r²SCAN predicts that Ti segregated at the fcc Ir Σ5 (210)[001] symmetric tilt GB (Ir-site substitution, solute areal density 3.03 nm⁻²) has a shortest titanium-iridium distance of 2.57 Å, a Bader charge qB of the Ti impurity of 1.61 e and an expansion normal to the boundary relative to the clean boundary of -0.01 Å.